First-principles data

compound; space group; system; functional; remark; result
GaAsS3Se; P1; neutral Ga vacancy, 36-atom cell; DFT (PBEsol); -; "calculated largest eigenvalue gap in the neighborhood of the Fermi level 0.853 eV; calculated electronic gap between occupied and empty levels 0.000 eV"
Sc4PSe2S; P2/m; neutral Sc vacancy (next to 2 P, 1 S and 3 Se), 32-atom cell; r2SCAN meta-GGA; -; "avg. 1NN radial relaxation around the defect (+ outward, − inward) 0.006 Å; maximum host-atom displacement Δr_max 0.059 Å"
LaY4Se5; R-3m; -; PET-OMAD-S (machine-learned potential); -; "single-crystal elastic constant C44 60.50 GPa; VRH Poisson's ratio 0.347; longitudinal wave speed c_L in a polycrystal 4.274 km s⁻¹; transverse elastic wave velocity in the polycrystal 2.067 km s⁻¹; Debye temperature Θ_D from the average sound velocity 240.3 K"
Lu2O3(10-11) slab; R-3c, #167; 9.2 Å thick film; MACE-MPA-0 (machine-learned potential); -; surface energy per unit area 1.70 J m⁻²
cubic Laves phase YCo2; -; Zr_{Y}, 1/8 substitution; r2SCAN meta-GGA; -; "lattice constant a 7.139 Å; average distance from the dopant site to its 16 nearest neighbors 2.958 Å; relative variation of the volume per atom -1.476 %"
Tl4Cr2F2I3Cl3; C2, #5; -; HISS; -; calculated E_gap 2.32 eV
MgSeO4; I-4, #82; Nb_{Se}, 1/8 substitution; optB88-vdW; doubtful: it includes the strain energy of another functional's geometry; energy of substitution -4.99 eV
ordered Cs0.2Rb0.8Br(001) slab; I4/mmm, #139; 17.3 Å thick film; r2SCAN+D3(BJ); -; surface energy per unit area 0.17 J m⁻²
NbW2Mo; Fm-3m; (110) surface, 6.7 Å film; HSEsol+SOC; doubtful: it includes the strain energy of another functional's geometry; surface energy per unit area 3.67 J m⁻²
MgPt6Bi; P4/mmm, #123; Va_{Bi}×, 32 atoms per supercell; r2SCAN meta-GGA; -; near-Fermi-level density of states (DOS, window half-width ≈ 0.4 eV) 0.668 states/eV per atom
BaIr4Si4(001) slab; I4/m, #87; 4.1 Å thick film; DFT (PBEsol); -; E_vac − E_F 4.25 eV
OsBiSe; P2_1/c, #14; -; r2SCAN meta-GGA; -; calculated minimum direct band gap 0.969 eV
NbVO5; Pmn2_1, #31; -; r2SCAN+rVV10; -; E_f -2.68 eV per atom
AuAg2In; I-4m2, #119; Cd_{In}, 1/8 substitution; DFT (PBEsol); -; near-Fermi-level density of states (DOS, window half-width ≈ 0.4 eV) 0.302 states/eV per atom
URuGa; P31m, #157; Va_{Ru}× (next to 3 Ga and 6 U), relative to the pure elements, supercell of 27 atoms; r2SCAN meta-GGA; doubtful: it includes the strain energy of another functional's geometry; formation energy E_f 3.59 eV
Na2ScCrO4; P2/m, #10; Va_{O}× (6-fold site), 32 atoms per supercell; HSE06 hybrid DFT; -; "avg. 1NN radial relaxation around the defect (+ outward, − inward) 0.031 Å; maximum host-atom displacement Δr_max 0.145 Å"